Simulation summary

Formula	Space group	Functional	Other spins edge below the valence band top [eV]	Other spins edge above the conduction band bottom [eV]
MnAl2Sb2(PO4)6	R-3	r2SCAN+U	0.32	0.03
MoF₅ (molybdenum pentafluoride)	C2/c, No. 15	r2SCAN+U+rVV10	2.48	0.54
CsPu₃F₁₀	C2/m, No. 12	r2SCAN+U	4.38	1.40
Mg₁₄ZnCrO₁₆	Pmmm, No. 47	r2SCAN+U	3.32	0.53
BaCoF₄	I4/mcm, No. 140	r2SCAN+U	0.36	0.78
Na₂Co(NO₃)₄	P2₁/c, No. 14	r2SCAN+U	0.17	0.00
SrUCl6	R-3	r2SCAN+U	1.39	0.91
Fe₃V₂Sb(PO₄)₆	R3, No. 146	r2SCAN+U	0.27	0.09